VCoSi [No. 216], +2% strain applied along the [001] axis; PBE; energy relative to the unstrained cell: 3.834 meV/atom; uniaxial stress, positive in tension: 4.651 GPa